Formula  Case  Functional  Remark  Result
unsupported 5-cation-layer (111) slab cleaved from ferroelectric o-Hf<sub>0.5</sub>Zr<sub>0.5</sub>O<sub>2</sub> (Pca21)  polar axis c, Hf and Zr in alternate planes, with 1 H2O taken up on each face per 45 Å² cell  r2SCAN+rVV10  not checked against measurements  d<sub>avg</sub>(OH–cation) for 1-coordinate OH at the positive polar surface 2.03 Å; mean Bader charge on OH bonded to 1 cation at the positive polar face -0.66 e; d<sub>avg</sub>(OH–cation) for 2-fold coordination at the positive polar surface 2.17 Å; average Bader charge q<sub>B</sub> of OH bridging 2 cations on the positively polarised face -0.70 e
unsupported 8-cation-layer (101) slab cleaved from ferroelectric o-ZrO<sub>2</sub> (Pca21)  polar axis c, with 3 NH3 taken up on each face per 37 Å² cell  r2SCAN+rVV10  not checked against measurements; it may have no barrier to the lower form; only metastable  d<sub>avg</sub>(OH–cation) for 1-coordinate OH at the positive polar surface 2.14 Å; mean Bader charge on OH bonded to 1 cation at the positive polar face -0.72 e